{"formula": "Rh2CoAl4", "sg": "P4/mmm, tetragonal", "case": "neutral aluminum-on-cobalt antisite, 28-atom cell, from the pure elements", "xc": "AM05", "remark": "doubtful: it includes the strain energy of another functional's geometry", "formation energy E_f [eV]": 1.37}
{"formula": "MgMnIn4Se5S3", "sg": "P1", "xc": "SCAN+rVV10", "net magnetic moment μ [μB per atom]": 0.36}
{"formula": "CaPt3PdB", "sg": "P6/mmm, hexagonal", "case": "gold at the palladium position, 1 in 6", "xc": "r²SCAN", "near-Fermi-level density of states (DOS, window half-width ≈ 0.4 eV) [states/eV per atom]": 0.391}
{"formula": "BaPdZn2", "sg": "Cmcm", "case": "(001) surface, 11.3 Å film", "xc": "r2SCAN-L", "electron work function [eV]": 3.40}
{"formula": "Ga4Al4Se7S", "sg": "P3m1, trigonal", "case": "neutral selenium-on-gallium antisite (site 1 of 4), 48-atom cell", "xc": "HSE06+D3(BJ)", "computed largest E_g near the Fermi energy [eV]": 0.799, "computed occupied-unoccupied gap [eV]": 0.000}
{"formula": "Ti4AgC3", "sg": "P63/mmc, hexagonal", "case": "gold at the silver position, 25% Au", "xc": "OFR2", "near-Fermi-level density of states (DOS, window half-width ≈ 0.4 eV) [states/eV per atom]": 0.444}
{"formula": "Pb2Sn2SSe3", "sg": "P4mm", "case": "(110) surface, 9.0 Å film", "xc": "LDA", "VBM depth below vacuum [eV]": 4.50}
{"formula": "YbCrO3", "sg": "Pnma, orthorhombic", "lab value": "ordered moment = 2.8 μB (for Cr, 4.2 K)", "xc": "r²SCAN", "remark": "4f levels left out; 4f moments left out", "maximum local spin moment [μB]": 2.816}
{"formula": "BaCa2ZnSe4", "sg": "Cmcm", "case": "neutral Se vacancy (next to 4 Ca), 32-atom cell, from the pure elements", "xc": "PET-OMat-S (machine-learned potential)", "formation energy E_f [eV]": 4.07}
{"formula": "TiMo2Mn", "sg": "F-43m, cubic", "case": "neutral titanium-on-manganese antisite, 32-atom cell, from the pure elements", "xc": "PET-OMat-S (machine-learned potential)", "formation energy E_f [eV]": 0.26}
{"formula": "ScHfNi", "sg": "Pnma", "xc": "HSE06", "computed energy gap [eV]": 0.00}
{"formula": "Y2Sb", "sg": "P4/nmm", "case": "(100) surface, 11.0 Å film", "xc": "PBEsol", "surface energy γ [J m-2]": 1.11}
{"formula": "Pd3Ni4", "sg": "R3m", "xc": "PET-OMat-S (machine-learned potential)", "elastic stiffness coefficient c44 [GPa]": 61.91, "Hill-averaged Poisson ratio": 0.333, "longitudinal wave speed c_L in a polycrystal [km/s]": 5.185, "shear sound speed (polycrystalline) [km/s]": 2.596, "θ_D from the mean sound velocity [K]": 369.5}
{"formula": "Ru2Al3", "sg": "I4/mmm, tetragonal", "case": "arsenic at the aluminum position (next to 6 Al and 8 Ru), 16.7% As", "xc": "r²SCAN", "a-axis length [Å]": 3.077, "lattice constant c [Å]": 14.37, "average nearest-neighbor distance at the 14-coordinate dopant site [Å]": 2.792, "per-atom volume change ΔV/V_0 [%]": 0.650}
{"formula": "ordered Cd0.125Zn0.875S", "sg": "Pm, monoclinic", "case": "indium at the zinc position (site 4 of 7), 1 in 14", "xc": "LDA", "remark": "doubtful: it includes the strain energy of another functional's geometry", "substitutional energy [eV]": 1.71}
{"formula": "KYO2", "sg": "P63/mmc", "case": "(11-20) surface, 5.1 Å film", "xc": "PBEsol", "VBM depth below vacuum [eV]": 2.99}
{"formula": "LuF3", "sg": "Pm-3m, cubic", "case": "chlorine at the fluorine position, 1 in 24", "xc": "r²SCAN", "substitutional energy [eV]": 2.60}
{"formula": "Sr6PtBi2", "sg": "P-62m, hexagonal", "case": "(10-10) facet, 15.2 Å film", "xc": "r2SCAN+SOC", "remark": "doubtful: it includes the strain energy of another functional's geometry", "surface energy γ [J m-2]": 0.43}
{"formula": "CaMg2Cu2", "sg": "C2/m, monoclinic", "case": "(001) facet, 10.0 Å film", "xc": "MS-B86bl", "remark": "doubtful: it includes the strain energy of another functional's geometry", "surface energy γ [J m-2]": 0.87}
{"formula": "La5Bi4Sb", "sg": "Immm", "xc": "r²SCAN", "formation energy from the elements [eV atom⁻¹]": -1.37}
{"formula": "Fe5Ge3", "sg": "P63/mcm, hexagonal", "case": "indium at the germanium position, 1 in 12", "xc": "PBEsol", "a-axis length [Å]": 6.980, "lattice constant c [Å]": 4.723, "average nearest-neighbor distance at the 11-coordinate dopant site [Å]": 2.736, "per-atom volume change ΔV/V_0 [%]": 3.791}
{"formula": "Ir2ZnGa", "sg": "P4/mmm, tetragonal", "case": "(110) facet, 6.4 Å film", "xc": "HSE06", "near-Fermi-level density of states (DOS, window half-width ≈ 0.2 eV) [states/eV per atom]": 0.319}
{"formula": "La2Zn4SnGe3", "sg": "P-4m2, tetragonal", "case": "neutral missing zinc atom (site 3 of 3), 30-atom cell", "xc": "r2SCAN+D3(BJ)-ATM+SOC", "near-Fermi-level density of states (DOS, window half-width ≈ 0.4 eV) [states/eV per atom]": 0.267}
{"formula": "Fe2Ge", "case": "(10-10) slab, about 11 Å thick, with Ni for the outermost Fe", "xc": "PBEsol", "net magnetic moment μ [μB per atom]": 1.21}